| formula | space group | theory | result |
|---|---|---|---|
| monoclinic Cs4PbO3 | P21 | r2SCAN+rVV10 shifted to the HSE06 gap | direct absorption onset at α = 1 μm⁻¹ 2.91 eV; computed absorption onset energy minus bandgap 0.04 eV; direct absorption onset at α = 10 μm⁻¹ 3.46 eV; 589 nm absorption coefficient due to k-conserving transitions 0.00 per μm; theoretical maximum power conversion efficiency of a 0.5 μm thick solar cell from direct absorption 5.6 % |
| D019 Mn3Sn | - | DFT (r2SCAN) | Drude plasma energy ħΩ_p 1.87 eV; rms electron group velocity at EF 1.70 ×10⁵ m/s; ρλ 26.4 ×10⁻¹⁶ Ω m²; minimum plasma frequency 1.87 eV; maximum Drude plasma frequency 1.88 eV; product of bulk resistivity and mean free path (ρ0λ) along the optimal axis 24.8 ×10⁻¹⁶ Ω m² |
| orthorhombic HfNbAs2Te2 | Imm2 | DFT (r2SCAN) | per-atom electron population of the occupied As(4p) states 3.5; normalized first moment of the occupied As 4p projected density of states about EF -3.67 eV; per-atom electron population of the occupied Te(5s) states 1.7; normalized first moment of the occupied Te 5s projected density of states about EF -11.99 eV; per-atom electron population of the occupied Te(5p) states 4.2; normalized first moment of the occupied Te 5p projected density of states about EF -3.65 eV |
| tetragonal AlTaO4 (aluminum tantalate) | I41/a | DFT (r2SCAN) | dE_g/dP 6.4 meV/GPa; computed bandgap volume deformation potential αV -1.63 eV; computed hydrostatic deformation potential of the lowest direct gap (dE/d ln V) -0.89 eV; hydrostatic bulk modulus 253 GPa |
| rhombohedral Ni6Sb | R-3m | DFT (r2SCAN) | spectral reflectance R(λ) at 450 nm 52 %; spectral reflectance R(λ) at 550 nm 56 %; spectral reflectance R(λ) at 633 nm 57 %; spectral reflectance R(λ) at 650 nm 57 % |
| monoclinic Ag3O | P21/m | DFT (r2SCAN) | L* (CIELAB colour) 65; redness (a*) 0.00; yellowness (b*) 0.00; chroma in the CIE L*a*b* colour space 0.00 |
| triclinic Ba6Ti2Nb10Si8O51 | P1 | hybrid DFT (HSE06) | computed band gap with SOC 4.32 eV |
| La3GeSi | Pmmn | DFT (r2SCAN) | ρλ along the worst axis 43.0 ×10⁻¹⁶ Ω m²; current spin polarization 59 % |